Calculated properties

[DFT (PBEsol)] Cd6Zn2SSe7 [P3m1]: me* = 0.07 m₀
[SG4] rhombohedral Ag2PtF6 [R-3]: me* = 0.55 m₀
[HSE06 hybrid DFT] orthorhombic ZnSiPBi [I2_12_12_1]: me* = 0.08 m₀
[rVV10] rhombohedral Sc2SiGeTe6 [R3]: me* = 0.75 m₀
[r2SCAN meta-GGA] monoclinic Li2HgGeS2Se2 [C2]: me* = 0.20 m₀
[r2SCAN meta-GGA] B4AsP3 [P-43m]: me* = 0.31 m₀
[optB88-vdW] orthorhombic InScO3 [Imma]: me* = 0.34 m₀
[HSE06+D3(BJ)] monoclinic SbNSe [P2_1/c] (remark: doubtful: the cell isn't fully relaxed): me* = 0.67 m₀
[HLE16] Zn4SeTe3 [I-42m]: me* = 0.16 m₀
[DFT (PBEsol)] triclinic Y2Cu2Sn2Se5S [P1] (remark: doubtful: the cells may differ in a second way, such as a distortion that only some of them made, so their differences needn't come from the stated change): me* = 0.48 m₀
[r2SCAN meta-GGA] monoclinic Zn3Ga3SbAs2S3 [Cm]: me* = 0.15 m₀
[DFT (PBEsol)] rhombohedral NaAsTe2 [R3m]: me* = 0.11 m₀
[r2SCAN meta-GGA] monoclinic Na4GaICl4 [C2/m] (remark: doubtful): me* = 0.73 m₀
[vdW-DF2] orthorhombic Rb2Na2Mg3ZnAs4 [Fmm2] (remark: doubtful: the gap is so narrow that the bands may be inverted): me* = 0.07 m₀
[r2SCAN+SOC] Be2Zn2Te3S [Pm]: me* = 0.33 m₀
[DFT-LDA] triclinic MgGa2Te3Se [P1]: me* = 0.15 m₀